DFT results

Calculations on alpha-CsSnI3 [Pm-3m] (+2.4% uniaxial strain along [111], other dimensions held) with PBEsol yield an axial stress under uniaxial loading (tensile positive) of 0.535 GPa.
Calculations on Hf4Sn2SiGeO16 [P-4m2] (+1.6% uniaxial strain along [110], other dimensions held) with r2SCAN yield an axial stress under uniaxial loading (tensile positive) of 4.208 GPa.